Computed values

[HSE06 on r2SCAN geometries] underdense amorphous InGaZnO4 of density 5.24 g/cm³, O atom (bonded to 1 In, 1 Ga and 1 Zn at 1.81 to 2.09 Å), quenched structure 5, no defects (remark: such values missed their lab check; a learned potential made the glass): electric quadrupole coupling constant C_Q of the O-17 nucleus = 4.39 MHz